[DFT-r2SCAN] Sc12Ni6Ga (space group Im-3): ΔHf = -0.4 eV atom⁻¹
[DFT-r2SCAN] Ca3Rh2Si4 (space group C2/m): ΔHf = -0.8 eV atom⁻¹
[DFT-r2SCAN] Ti3CPN (space group P-3m1): ΔHf = -1.4 eV atom⁻¹
[DFT-r2SCAN] MgCu7 (space group Fm-3m): ΔHf = 0.0 eV atom⁻¹
[DFT-r2SCAN] BaHf(BO3)2 (space group R-3): ΔHf = -3.2 eV atom⁻¹
[DFT-r2SCAN] LiIrF5 (space group C2/c): ΔHf = -2.1 eV atom⁻¹
[DFT-r2SCAN] NiCuBi (space group P4/nmm): ΔHf = 0.1 eV atom⁻¹
[DFT-r2SCAN] WMo2Fe (space group Cmmm): ΔHf = 0.1 eV atom⁻¹
[DFT-r2SCAN] Y3IrCu2Al3 (space group P-62m): ΔHf = -0.6 eV atom⁻¹
[DFT-r2SCAN] Sc5Co (space group C2/m): ΔHf = -0.1 eV atom⁻¹
[DFT-r2SCAN] AgAu2Cd4 (space group R-3m): ΔHf = -0.2 eV atom⁻¹
[r2SCAN+rVV10] Cs8OI3Br3 (space group R-3m): ΔHf = -1.7 eV atom⁻¹